Calculated properties

1. BiTaC2 (#186): HSE03 calculated smallest valence-to-conduction band gap at the same k-point 1.854 eV
2. NaTlSb2Te4 (#12): DFT (r2SCAN) calculated smallest valence-to-conduction band gap at the same k-point 0.910 eV
3. ordered PtNiGe0.5Si1.5 (#6), +0.8% biaxial strain in the (100) plane: DFT-PBE calculated Eg 0.00 eV
4. TiNb3Al2C2 (#164), +1% biaxial strain in the (0001) plane: optB88-vdW density of states N(E) averaged over approximately EF ± 0.4 eV 0.394 states/eV per atom
5. Ge5HfN8 (#216): HSE06@PBE calculated smallest valence-to-conduction band gap at the same k-point 2.535 eV
6. Mo3VTe8 (P-6m2), -3% biaxial strain in the (0001) plane: rev-vdW-DF2 strain along the (0001) plane normal 2.111 %
7. ScInGaAlS6 (#146): GW (G₀W₀@PBE) calculated smallest valence-to-conduction band gap at the same k-point 2.635 eV
8. Pt3IrSi4 (#8), -1.5% uniaxial strain along [001], other dimensions held: vdW-DF2 density of states N(E) averaged over approximately EF ± 0.4 eV 0.225 states/eV per atom
9. GaAl2As2P (Cm), +1.2% uniaxial strain along [100]: HSE06@PBE calculated Eg 2.05 eV
10. La2YTi3O9 (P-3m1), at 2 GPa: DFT-PBE mean atomic volume 12.0 Å³ per atom
11. 18H-silicon carbide, -2% biaxial strain in the (11-20) plane: GFN1-xTB (tight binding) calculated Eg 2.14 eV [experimental value: unstrained SiC (4H, P63mc): band gap 3.23 eV (approximate)]
12. K2Cr2Sb2O7 (C2/m): PBE+U net magnetic moment μ 0.00 μ_B/atom
13. LaIr3 (R-3m): PBEsol+SOC density of states N(E) averaged over approximately EF ± 0.4 eV 0.901 states/eV per atom
14. lutetium tantalate (LuTaO4) (#115), at 15 GPa: DFT (r2SCAN) calculated Eg 2.35 eV
15. Sn3ReS8 (#187): PBE+D3(BJ) theoretical density 5.360 g/cm³, mean distance to the closest neighbouring atom 2.552 angstrom, lattice constant a 3.490 angstrom, c-axis lattice parameter 23.46 angstrom, avg. NN distance at the Sn site (6 neighbors) 2.589 angstrom
16. Ge2Sb4SeTe7 (Cm), -2.4% uniaxial strain along [010]: DFT (r2SCAN) calculated smallest valence-to-conduction band gap at the same k-point 0.242 eV